Computed values

crystal; space group; functional; calculated energy difference ΔE (absorption onset minus band gap) [eV]; absorption threshold for vertical transitions at α = 10 μm⁻¹ [eV]; 589 nm absorption coefficient due to k-conserving transitions [per μm]; ideal PCE at 0.5 μm absorber thickness (direct transitions only) [%]
thallium yttrium plutonium selenide Tl3YPu2Se6; C2/m; r²SCAN+rVV10 shifted to the HSE06 gap; 0.12; 3.21; 1.1; 18.1